We ran r2SCAN on the (0001) surface of Al2AgYb in R-3m, rhombohedral (remark: on the YbAg2 side of (0001), nearest to Ag) and found that its E_ads(dissociated CH4, adjacent fragments, r2SCAN) is 0.57 eV.
We ran r2SCAN on the (001) surface of IrNi3Sc4 in Pmmm, orthorhombic (remark: on the second side of (001), next to Ni and Sc) and found that its E_ads(dissociated CH4, adjacent fragments, r2SCAN) is -0.71 eV.
We ran r2SCAN on the (20-1) surface of In3PdSr2 in Cm, monoclinic (remark: on the first side of (20−1), C next to In and Sr, H to Pd) and found that its E_ads(dissociated CH4, adjacent fragments, r2SCAN) is 0.38 eV.